First-principles data

crystal & symmetry & method & result & experiment \\
\hline
CaAs₂O₆ & #193 & r²SCAN & modulus of rigidity 65 GPa; Young modulus 167 GPa & - \\
orthorhombic perovskite NaTaO₃ & #62 & HSE06 & calculated band-gap energy 4.2 eV & band gap = 4.0 eV (orthorhombic perovskite) \\
ZnWN₂ & #194 & HSE06 & calculated band-gap energy 1.2 eV & - \\
Ni₁₃Pd₄PtIn₆N₄ & #25 & r²SCAN & total magnetic moment per atom 0.0 μB/atom & - \\
Cu₂TiO₃ & #12 & r²SCAN & D_calc 5.38 g/cm3; atomization energy per atom 5.34 eV/atom & - \\
CsCa8Ga9Ta2Si6TeO42 & C2 & PBEsol & total magnetic moment per atom 0.0 μB/atom & - \\
La₂NiC & #63 & LDA & average volume per atom 20 A^3/atom & - \\
Co8ZnAl7 & Pm-3m & r²SCAN & highest magnetic moment on any atom 0.60 μ_B; spontaneous magnetization 0.00 T; spin polarization ratio at the Fermi energy (absolute value) 0.00 %; magnetic energy difference ΔE = E_other − EFM (lowest-energy other order) -8 meV per magnetic atom & - \\